Calculated properties

Calculations on a Cl atom (in Cl4HOSi2; bonded to Si; one of 4 alike) of the adsorbed product of the step O-Si(SiCl3)Cl2* + H2O → O-Si(SiCl3)Cl(OH)* + HCl (earlier: Si2Cl6 binds at O-H and loses Cl as HCl; SiCl3 = trichlorosilyl) on OH-terminated amorphous InGaZnO4 (6.9 OH nm⁻²) (surface concentration Γ = 0.86 nm⁻²) with r²SCAN ΔSCF on r²SCAN+rVV10 geometries (remark: not checked against measurements; one small patch, and a learned potential made the glass; the surface is metastable, as it has a lower form; the product may have lower forms) yield a Cl 2p3/2 core-level shift (CLS) from the line of Cl bound to Si in gas-phase Si2Cl6 of -1.31 eV, a Cl 2p3/2 initial-state shift vs. Si-bound Cl in Si2Cl6(g) of -0.58 eV and a final-state term of ΔBE(Cl 2p3/2) vs. gas-phase Si2Cl6 (reference Cl bonded to Si) of -0.73 eV.